{"formula": "Au7AgCoSn3", "sg": "Imm2", "xc": "PBEsol", "highest spin moment of any atom [μ_B]": 1.044}
{"formula": "CdGdAsO", "sg": "P4/nmm", "case": "(001)-plane biaxial strain: -2.4%", "xc": "HLE17", "highest spin moment of any atom [μ_B]": 6.580}
{"formula": "Pt₄CoFe₅", "sg": "Cmmm", "case": "fixed Fe₅CoNi₄ cell", "xc": "PBEsol", "highest spin moment of any atom [μ_B]": 2.338}
{"formula": "VTiO₄", "sg": "Pmc2₁", "case": "(001)-plane biaxial strain: +0.75%", "xc": "MS2", "highest spin moment of any atom [μ_B]": 1.036}
{"formula": "TaTiO₄", "sg": "P2/c", "xc": "HSE06", "highest spin moment of any atom [μ_B]": 0.870}
{"formula": "AlCoMn₂", "sg": "F4̄3m", "case": "(110)-plane biaxial strain: +0.75%", "xc": "HSE06", "highest spin moment of any atom [μ_B]": 3.744}
{"formula": "CuPt₄Cr₃", "sg": "P4/mmm", "xc": "MVS", "remark": "not the ground state; doubtful", "highest spin moment of any atom [μ_B]": 3.056}
{"formula": "Mn₂Na₃SbO₆", "sg": "C2/m", "xc": "PBEsol", "highest spin moment of any atom [μ_B]": 4.380}